W₂RuAg in P4/mmm
functional: r2SCAN
theoretical density: 15.62 g/cm3
mean NN distance: 2.748 Å
lattice constant a: 3.887 Å
cell length c: 4.058 Å
mean distance d_avg of the 12 nearest atoms from the Ag site: 2.789 Å

Ag₃Hg in Pm3̄m
functional: LDA
theoretical band gap: 0.00 eV